Q: What does PBEsol give for rhombohedral Nb₃WMo₃ in R3m (+3% equibiaxial strain in (0001), other strain components zero)?
A: The density of states within about 0.2 eV of the Fermi energy is 0.835 states/eV per atom, the strain energy is 38.97 meV per atom and the average in-plane stress (tensile positive) is 12.23 GPa.

Task: estimate the rev-vdW-DF2 result for trigonal NbMoSe₃Te in P3m1 (biaxial ε∥ = +2%, (0001) plane).
Answer: density of states within about 0.2 eV of the Fermi energy 0.570 states/eV per atom, strain energy 8.894 meV per atom and average in-plane stress (tensile positive) 3.302 GPa